P4₂/mnm nickel fluoride (110) with an I4₁/a BaAu₂O₄(112) overlayer by r2SCAN+rVV10 => ideal work of separation (W_sep) 1.13 J/m^2, interfacial dipole shift -1.11 eV
Pm3̄m potassium auride oxide (100) with a Fm3̄m magnesium selenide (100) overlayer by r2SCAN+rVV10 => ideal work of separation (W_sep) 1.14 J/m^2, shortest distance across the interface 1.98 angstrom, interfacial dipole shift 3.66 eV
I4mm PZT 50/50 (100) [perovskite (110)] with an I4̄2d cadmium silicon arsenide (110) overlayer by r2SCAN+rVV10 => ideal work of separation (W_sep) 0.75 J/m^2, interfacial dipole shift 1.67 eV
Cm boron carbide (010) with an I4/mmm tungsten disilicide (101) overlayer by r2SCAN+rVV10 (remark: this method failed a lab check: work of separation) => ideal work of separation (W_sep) 2.77 J/m^2
P4̄m2 AlInP₂(112) [zincblende (110)] with a P4̄3m copper niobium selenide (110) overlayer by r2SCAN+rVV10 => ideal work of separation (W_sep) 0.78 J/m^2, interfacial dipole shift 1.27 eV
P4̄m2 Si₃Ge(110) [diamond structure (100)] with an I4̄2d zinc tin phosphide (100) overlayer, fit 2 by r2SCAN+rVV10 => ideal work of adhesion 2.37 J/m^2, potential step due to the interface dipole -1.02 eV
Sn(100) on TiC(110) (rock salt structure) by r2SCAN+rVV10 => separation work 1.82 J/m^2
P6̄2m palladium silicide (101̄0) with a Fm3̄m niobium carbide (100) overlayer by r2SCAN+rVV10 => ideal work of separation (W_sep) 2.19 J/m^2, shortest distance across the interface 1.96 angstrom, ΔΦ (NbC relative to Pd₂Si) -0.97 eV
I4₁/a zirconium germanate (001) with an I4₁md niobium arsenide (001) overlayer by r2SCAN+rVV10 (remark: this method failed a lab check: work of separation) => ideal work of separation (W_sep) 0.94 J/m^2
Fm3̄m vanadium nitride (100) with a P6₃/mmc cobalt(0001) overlayer by r2SCAN+rVV10 => ideal work of separation (W_sep) 2.79 J/m^2
I4mm PZT 50/50 (100) [perovskite (110)] with a P6₃/m Nb₃S₄(101̄0) overlayer by r2SCAN+rVV10 (remark: this method failed a lab check: work of separation) => ideal work of separation (W_sep) 1.23 J/m^2
P63/mmc RhTe(10-11) on P21/c As2Se3(010) by r2SCAN+rVV10 (remark: this method failed a lab check: work of separation) => ideal work of separation (W_sep) 0.58 J/m^2
F4̄3m gallium nitride (111)A with a 6H silicon carbide (0001)B overlayer by r2SCAN+rVV10 => ideal work of separation (W_sep) 6.36 J/m^2, shortest distance across the interface 1.81 angstrom, interfacial dipole shift 1.66 eV
C2/c strontium metasilicate (111̄) with an I4₁md tantalum phosphide (001) overlayer by r2SCAN+rVV10 (remark: this method failed a lab check: work of separation) => ideal work of separation (W_sep) 0.41 J/m^2
F4̄3m indium phosphide (100) with a Pm3̄m VRh₃(100) overlayer by r2SCAN+rVV10 (remark: this method failed a lab check: work of separation) => ideal work of separation (W_sep) 3.36 J/m^2
Pmn2₁ Cu₂MgSiSe₄(110) with an I4₁md niobium phosphide (001) overlayer by r2SCAN+rVV10 (remark: this method failed a lab check: work of separation) => ideal work of separation (W_sep) 0.52 J/m^2
I4/mcm Mo5Si3(100) on R-3c IrF3(10-11) by r2SCAN+rVV10 (remark: this method failed a lab check: work of separation) => ideal work of separation (W_sep) 3.28 J/m^2
I4₁md niobium arsenide (001) with a P6₄22 tantalum disilicide (0001) overlayer by r2SCAN+rVV10 (remark: the work of separation and contact potential missed their lab checks) => ideal work of separation (W_sep) 2.80 J/m^2, ΔΦ (TaSi₂ relative to NbAs) -0.13 eV
Fm3̄m potassium bromide (100) with a Pm3̄m LaPd₃(100) overlayer by r2SCAN+rVV10 (remark: this method failed a lab check: work of separation) => ideal work of separation (W_sep) 0.46 J/m^2
R-3m CuRhO2(10-14) on Cmce KO(010) by r2SCAN+rVV10 => ideal work of separation (W_sep) 0.60 J/m^2, interfacial dipole shift 3.32 eV
Cmc2₁ strontium bismuth tantalate (100) with a P4₂/n Hf₃Ge(100) overlayer by r2SCAN+rVV10 (remark: this method failed a lab check: work of separation) => ideal work of separation (W_sep) 5.00 J/m^2
Ia3̄ indium oxide (100) with a Fm3̄m rubidium chloride (100) overlayer by r2SCAN+rVV10 => ideal work of separation (W_sep) 0.60 J/m^2, interfacial dipole shift -1.81 eV
Cmcm BaPdS₂(110) with a F4̄3m boron phosphide (111)B overlayer by r2SCAN+rVV10 => ideal work of separation (W_sep) 0.74 J/m^2, shortest distance across the interface 1.82 angstrom, interfacial dipole shift 2.15 eV
Pm3̄m yttrium hexaboride (111) with an I4₁md niobium arsenide (001) overlayer by r2SCAN+rVV10 (remark: the work of separation and contact potential missed their lab checks) => ideal work of separation (W_sep) 1.36 J/m^2, ΔΦ (NbAs relative to YB₆) 0.22 eV